Simulation summary

## Ru6MoW (0001) surface (P-3m1, no. 164), 8.6 Å film
DFT-r2SCAN results
surface energy per unit area: 2.64 J m⁻²

## Pd6Ge2Sb (P-62m), (10-10) surface, 18.5 Å film
DFT-r2SCAN results
avg. NN distance rNN: 2.533 Å
slab thickness between the outermost nuclei: 16.42 Å
smallest interatomic separation: 2.430 Å

## TcCaSr2O6 (I4/m, no. 87)
DFT-PBEsol results
theoretical band gap Eg: 0.00 eV

## Zn4CdSeTe4 (Imm2, no. 44)
DFT-r2SCAN results
harmonic average of the effective mass of holes over crystal directions: 0.254 m_e

## CoB (I41/amd, no. 141), Mn(Co), 1 in 16
DFT-PBEsol results
substitution energy E_sub: 0.02 eV

## Al2B3P4As (11-20) surface (R3m, no. 160), 5.2 Å film
HISS results
remark: doubtful: the cells may differ in a second way, such as a distortion that only some of them made, so their differences needn't come from the stated change
theoretical band gap Eg: 0.55 eV

## AlSc4YN6 (Cm, no. 8), neutral Va(Sc) (site 4 of 4), 24-atom cell
SCAN results
remark: doubtful: the moment doesn't fit the electron count, so bands are partly filled on this k-mesh
net spin magnetic moment per cell: 2.497 μB
max. atomic spin moment ms: 0.436 μB

## ScLa2 (10-10) surface (R32, no. 155), 3.6 Å film
DFT-r2SCAN results
theoretical band gap Eg: 0.00 eV

## ZnCa4O5 (I4, no. 79)
DFT-r2SCAN results
formation energy from the elements: -2.84 eV per atom

## La4Ni3Sb8 (Fmm2), Cd substituting for Sb (site 3 of 3), 1 in 16
r2SCAN+SOC results
remark: doubtful: it includes the strain energy of another functional's geometry
substitution energy E_sub: 1.71 eV

## LaRuSn3 (I4mm)
DFT-HSE06 results
theoretical band gap Eg: 0.00 eV
experimental value: LaRuSn3 (Pr3Rh4Sn13 type, Pm-3n): band gap = 0 eV (a metal, no gap)

## TaRhCu2 (I-4m2), neutral Rh-on-Cu antisite (site 1 of 2), 36-atom cell
DFT-r2SCAN results
mean radial shift ⟨Δr⟩ of the defect's first neighbours (negative if inward): 0.012 Å
largest host-atom relaxation distance: 0.064 Å

## Al3Sc2N5 (Imm2, no. 44)
DFT-HSE06 results
theoretical largest gap near EF: 3.889 eV
theoretical occupied-unoccupied gap: 3.889 eV

## ScYSb (100) surface (P4/nmm, no. 129), 10.7 Å film
DFT-r2SCAN results
DOS near EF (about ±0.2 eV): 1.084 states/eV per atom

## Nb3B2 (P4/mbm, no. 127), Pb(Nb) (12-fold site), 8.33% Pb
AM05 results
DOS near EF (about ±0.4 eV): 0.387 states/eV per atom

## PtRhWV (Pmmm, no. 47), Cu(Pt), 1 in 8
DFT-r2SCAN results
DOS near EF (about ±0.4 eV): 0.625 states/eV per atom

## MgCdS2 (R3m), (11-20) surface, 10.2 Å film
DFT-PBEsol results
IP: 6.09 eV

## NiCs2P2S6 (P21/c, no. 14), Ba(Cs), 1 in 8
DFT-r2SCAN results
a-axis length: 6.001 Å
cell length b: 12.61 Å
c: 9.528 Å
mean distance between the dopant and its 17 nearest neighbours: 3.766 Å
relative change in volume per atom: -1.732 %

## Hf3SiC (Cmcm), (110) surface, 13.0 Å film
DFT-HSE06 results
work function: 3.59 eV

## Ni2Fe2Mn (110) surface (P4/mmm, no. 123), 3.5 Å film
DFT-PBEsol results
surface energy per unit area: 2.75 J m⁻²

## Sn3HfO8 (P2, no. 3)
TPSS results
remark: doubtful: it includes the strain energy of another functional's geometry
formation energy referenced to the Pbcn phases of SnO2 and HfO2: 8.948 meV per atom

## ScCu2Al (Fm-3m), (110) surface, 8.7 Å film
DFT-r2SCAN results
avg. NN distance rNN: 2.592 Å
slab thickness between the outermost nuclei: 6.966 Å
smallest interatomic separation: 2.542 Å

## GaIn7Te4Se4 (Pm, no. 6), S(Se) (site 2 of 4), 25% S
HSE06+D3(BJ) results
theoretical largest gap near EF: 0.738 eV
theoretical occupied-unoccupied gap: 0.738 eV

## KO2Cl (Cmcm), Te substituting for Cl, 1 in 8
DFT-HSE06 results
remark: doubtful: the result may have an error that comes from the set-up or the analysis
max. atomic spin moment ms: 0.158 μB

## Cu3Au-type Pt3Mn
DFT (LDA) results
remark: doubtful
degree of spin polarisation around EF: 44.20 %

## Zn4SSe2Te (11-20) surface (R3m, no. 160), 6.0 Å film
DFT-HSE06 results
theoretical band gap Eg: 2.86 eV

## Pt2HfSi2 (I4/mmm, no. 139)
DFT-r2SCAN results
formation energy from the elements: -0.76 eV per atom

## EuGa4 (I4/mmm), (100) surface, 6.5 Å film
HISS results
remark: doubtful
DOS near EF (about ±0.2 eV): 0.400 states/eV per atom
degree of spin polarisation around EF: -11.91 %

## MgPd6Ga8 (R-3), (10-11) surface, 11.8 Å film
SevenNet-l3i5 (machine-learned potential) results
surface energy per unit area: 0.84 J m⁻²

## SnNi2La2 (P4/mbm, no. 127), neutral Va(Ni), 30-atom cell
DFT-r2SCAN results
DOS near EF (about ±0.4 eV): 0.701 states/eV per atom

## Cu4C4N4SeS3 (R3m, no. 160)
DFT-HSE06 results
theoretical band gap Eg: 3.40 eV

## As2Se3 (C2/m, no. 12), Mn(As) (6-fold site), 1 in 12
DFT (LDA) results
net spin magnetic moment per cell: 4 μB
max. atomic spin moment ms: 3.561 μB